cubic MgSn (space group Pm-3m, no. 221)
functional: RPA@r²SCAN
remark: doubtful: it includes the strain energy of another functional's geometry
ΔHf: -0.07 eV atom⁻¹

rhombohedral Fe3MnSi4 (space group R3, no. 146)
functional: r2SCAN
ΔHf: -0.29 eV atom⁻¹

hexagonal U2Co3Al (space group P63/mmc, no. 194)
functional: r2SCAN
ΔHf: -0.21 eV atom⁻¹

orthorhombic FrTlMnF5 (space group Pmmm, no. 47)
functional: PBEsol
ΔHf: -2.38 eV atom⁻¹

tetragonal AgCa2GaTe4 (space group I-42m, no. 121)
functional: PBEsol
ΔHf: -0.72 eV atom⁻¹

cubic PdAuAgIn (space group F-43m, no. 216)
functional: LAK
remark: doubtful: it includes the strain energy of another functional's geometry
ΔHf: -0.18 eV atom⁻¹

hexagonal Ti6Bi2P (space group P-62m, no. 189)
functional: MACE-MPA-0 (machine-learned potential)
ΔHf: -0.51 eV atom⁻¹

trigonal W3S2Te4 (space group P3m1, no. 156)
functional: r²SCAN+rVV10
ΔHf: -0.29 eV atom⁻¹

CaS2 (space group C2/c)
functional: r2SCAN
ΔHf: -1.55 eV atom⁻¹

RbSc2TlSe4 (space group P-6m2)
functional: PBEsol
ΔHf: -1.42 eV atom⁻¹

monoclinic Ba2Mg6Si2Ge (space group Cm, no. 8)
functional: LDA
remark: doubtful: it includes the strain energy of another functional's geometry
ΔHf: -0.32 eV atom⁻¹

cubic La3Cu4Ga4 (space group I-43m, no. 217)
functional: PET-OMat-S (machine-learned potential)
ΔHf: -0.39 eV atom⁻¹